two-atom system of uncharged Be and Os in free space, lowest state found, referenced to the free atoms | scalar-relativistic LDA (remark: not checked against measurements; lacks spin-orbit coupling, which matters here) | pair interaction energy at an interatomic distance of 0.7 Å: 155.0 eV | pair interaction energy at an interatomic distance of 0.8 Å: 91.21 eV | pair interaction energy at an interatomic distance of 0.9 Å: 54.06 eV | pair interaction energy at an interatomic distance of 1 Å: 32.49 eV | pair interaction energy at an interatomic distance of 1.1 Å: 19.49 eV | pair interaction energy at an interatomic distance of 1.2 Å: 11.36 eV
aqueous oxidation of the Si-H bond of Si(SiH3)(PH2)(OH)-H (a cluster model of silicon with phosphorus) by H2O2, 3 more waters included explicitly, 1 mol dm⁻³ etchant, oxidation proceeds stepwise | r2SCAN-D4/SMD//B3LYP-D4 (remark: this method missed its lab check; in ωB97M-V/SMD it lies below a neighboring minimum, so is no barrier from that side) | G_rel of the Si–O bond-forming, H-transfer transition state TS1 (25 °C, zero at separated reactants): 56.8 kJ mol⁻¹
an isolated pair of neutral Ru and Os atoms, lowest electronic state found | scalar-relativistic r2SCAN | HOMO level at 1.5 Å separation: -3.93 eV | HOMO level at 1.6 Å separation: -4.00 eV | HOMO level at 1.8 Å separation: -4.13 eV | HOMO level at 2 Å separation: -4.52 eV
reaction Ir(Me-amd)(CO)* → Ir(Me-amd)* + CO* on Si-terminated IrSi(011) (axes b < a < c), Me-amd: N,N'-dimethylacetamidinate | RPBE//rev-vdW-DF2 | barrier height from the adsorbed reactant to the transition state: 1.25 eV
non-crystalline In-Zn oxide of metal composition In:Zn = 1:3, Zn atom (bonded to 4 O; 3.08 Å from the defect) at an O vacancy holding one H (charge +1; as H on metal; the missing O was bonded to 1 In and 3 Zn; nearest metals Zn at 1.7 Å, In at 2.1 Å, Zn at 2.2 Å, Zn at 2.5 Å and Zn at 3.1 Å) | r2SCAN meta-GGA (remark: such values missed their lab check; a learned potential made the glass) | ⁶⁷Zn quadrupole coupling C_Q (eQV_zz/h): 14.2 MHz | quadrupole asymmetry parameter η: 0.78
decomposition of adsorbed RuO(C2H5)F3 to adsorbed RuOF3 and adsorbed C2H5 on the Ru(0001) surface | rev-vdW-DF2 (remark: this method puts whole depositions too far uphill) | reaction energy at infinite separation of the adsorbed species: -0.16 eV
ceria (CeO2) in No. 225, Ba_Ce | DD-RSH-CAM | highest stable defect charge state: 2 e | q_min (lowest stable charge state): -2 e
gaseous W(CO)5(N2), name: pentacarbonyl(dinitrogen)tungsten | ωB97M-V without VV10//ωB97X-D3(BJ) | dipole moment: 2.03 D
indium gallium zinc oxide (ZnInGaO4) in No. 160, Ir_Zn | DD-RSH-CAM (remark: a further charge may be stable) | highest stable defect charge state: 3 e | q_min (lowest stable charge state): 0.00 e
two-atom system of uncharged Sn and W in free space, lowest state found, referenced to the free atoms | scalar-relativistic ωB97M-V (remark: not checked against measurements; lacks spin-orbit coupling, which matters here) | pair interaction energy at an interatomic distance of 1.8 Å: 8.522 eV | pair interaction energy at an interatomic distance of 2 Å: 2.297 eV | pair interaction energy at an interatomic distance of 2.2 Å: -0.484 eV | pair interaction energy at an interatomic distance of 2.4 Å: -1.718 eV
low quartz (silica), B_O | r2SCAN meta-GGA (remark: the spin is unsure; this charge state isn't settled) | B local moment for q = 0 (PAW sphere): 0.40 μ_B | B local moment for q = -1 (PAW sphere): 0.67 μ_B | B local moment for q = -2 (PAW sphere): 0.31 μ_B
reaction of H2O2 with Si(OH)(OSiH3)3 in water to give H2O and Si(OOH)(OSiH3)3, solutes in molecular (undissociated) form, 1 M in pure water, implicit solvation only | LC-ωPBE-D3(BJ)/SMD//B3LYP-D4 (remark: checked against only a few measurements) | G(products) − G(reactants) at 25 °C: 28.0 kJ mol⁻¹
gallium nitride (GaN) in No. 216, 1/2[1-10](110) slip | r2SCAN meta-GGA (remark: not checked against measurements) | unstable stacking energy, atoms relaxed only perpendicular to the fault plane: 3162 mJ/m² | fractional slip displacement at the energy maximum, relaxed only along the plane normal: 0.5 | τ_max (relaxed only along the normal): 32.91 GPa
amorphous 1:4:1 indium-gallium-zinc oxide, O atom (neighbours Ga at 1.84 Å (which has 4 O), Ga at 1.89 Å (3 O), Zn at 2.14 Å (4 O), Zn at 2.24 Å (5 O); 5.15 Å from the defect) at an O vacancy holding one H (charge 0; as H on metal; the missing O was bonded to 1 In and 3 Ga; nearest metals Ga at 1.8 Å, Ga at 2.0 Å, Ga at 2.4 Å, In at 2.5 Å and Ga at 3.3 Å) | LAK on r2SCAN geometries (remark: not checked against measurements; a learned potential made the glass; this form is never the stable one in HSE06) | oxygen-17 isotropic hyperfine coupling (HFC): -39.4 MHz | ¹⁷O hyperfine principal value (smallest in magnitude): -28.8 MHz | ¹⁷O hyperfine coupling A_yy (intermediate-magnitude principal value): -29.0 MHz | largest-magnitude ¹⁷O A-tensor principal component: -60.2 MHz
the gas-phase reaction ZrCl3(NHEt) → ZrHCl3 + HN=CHMe | transition-state theory on ωB97M-V//PBE0-D3(BJ) (remark: not checked against measurements; the saddle lies below the separated products) | common logarithm of the unimolecular rate coefficient in the high-pressure limit (s⁻¹), 200 °C: -5.8 | common logarithm of the unimolecular rate coefficient in the high-pressure limit (s⁻¹), 300 °C: -2.0 | common logarithm of the unimolecular rate coefficient in the high-pressure limit (s⁻¹), 400 °C: 0.3
the aqueous cleavage of the Si-H bond of Si(OSiH3)3-H (a cluster model of silicon's native oxide) by water (helped by NH3), 3 further explicit waters, etchant at 1 mol/L, associative path | LC-ωPBE-D3(BJ)/SMD//B3LYP-D4 (remark: this method missed its lab check) | Gibbs free energy barrier at 25 °C (largest rise from the reactants or any preceding minimum): 82.2 kJ mol⁻¹ | log10 k (Eyring, per bond, k in s⁻¹, 25 °C, 1 M etchant): -1.6
BBr3(s), molecular crystal in the P63/m structure, primitive cell of 2 formula units | rev-vdW-DF2 (remark: this method missed its lab check on differences between like compounds; probably too high, as the crystal has no thermal expansion or disorder; the crystal's vibrations may need more k-points) | entropy of sublimation at 298 K and 1 bar: 151 J/(mol K)
zinc-blende Si0.5Ge0.5 in No. 216, Si_i, an ordered alloy, charge +1, spin 1/2, about C1 symmetry, nucleus: Si with 3 Ge at 2.35 to 2.49 Å and 1 Si at 2.41 Å, with the most spin | HSE06 hybrid DFT (remark: this charge is never the stable one; sensitive to the k-mesh) | atomic spin population (Voronoi partitioning): 0.362 electrons | net s-electron spin within the atom's projector augmented-wave sphere: 0.013 electrons | PAW-sphere p spin population of the atom: 0.136 electrons | d-projected spin magnetization within the atom's PAW sphere: 0.003 electrons
Si(100)-(2×1), with one H on each dimer atom, gain peak (mostly the bend of CH bonded to two C and Hf; the lower in wavenumber of 2 such) in the infrared difference spectrum (after less before, reacting groups only, field normal to the surface, 20 cm-1 line width) of the step Si-H* + HfCp(NMe2)3 → Si-Hf(C5H5)(NMe2)2* + HNMe2, 1.2 nm² cell | r2SCAN+rVV10 (remark: not checked against measurements; this method's intensities are noisy on Si and Ge, and weak ones by twofold or more; the product may have lower forms) | gain in integrated IR intensity per cell, taken as that of one line of matching height: 8.1 km/mol
a-In2O3 containing one V_O, 180-atom supercell, sample 5, E_F at the CBM, referenced to ½O2 | r2SCAN meta-GGA (remark: a learned potential made the glass; not checked against measurements) | site-minimum formation energy, charge +2: 0.92 eV | site-minimum formation energy, charge 0: 2.59 eV
yttrium aluminum garnet (YAG), La_Al, at the 16a Wyckoff position with 6 O nearest neighbours, average distance 1.92 Å | HSE06 hybrid DFT (remark: a charge may not be stable) | 300 K emission peak width (FWHM) for capture of a CBM electron by the +1 charge state: 0.80 eV
monoclinic hafnium oxide, nearest-neighbor Al_Hf–H_i pair, total magnetic moment 1 μB for q = +1 and 0 μB for q = 0 | HISS (remark: the same atoms are lower as another defect; the host itself traps this carrier about as well; this method missed its lab check) | (0/+) thermodynamic transition level above the valence band edge: 0.95 eV | (0/+) thermodynamic transition level below the conduction band edge: 5.62 eV
C-type yttrium oxide, vacancy-assisted diffusion of substitutional Si on Y sites, path: the lowest for long-range travel, charge -2 | DFT (PBEsol) (remark: a rival form or path lies close; not checked against measurements) | migration volume (positive if pressure raises the barrier): -7.1 Å^3 | rate of change of the diffusion barrier with equibiaxial tensile strain in the (001) plane, lowest value over orientations: -16 meV/% | strain derivative of the migration barrier for biaxial strain in the (001) plane (tensile positive), maximum over orientations: 185 meV/% | minimum strain derivative of the migration barrier over orientations, uniaxial stress along [110] (tensile strain positive): -42 meV/% | max. dE_m/dε over orientations (uniaxial stress ∥ [110], tensile ε > 0): 179 meV/%
first transition state for Sn-O bond cleavage by F⁻ in the SnO2 cluster model Sn(OH)3-OSn(OH)3 in water, no further explicit waters, etchant at 1 mol/L, a path on which the metal first binds the new group; at this point: Sn-F forms | ωB97M-V/SMD//B3LYP-D4 | Sn–O(leaving group) Wiberg bond index: 0.68 | IAO net charge q(Sn) of the central atom: 2.00 e | intrinsic atomic orbital (IAO) charge of the departing oxygen: -1.04 e | WBI(Sn–F, forming): 0.04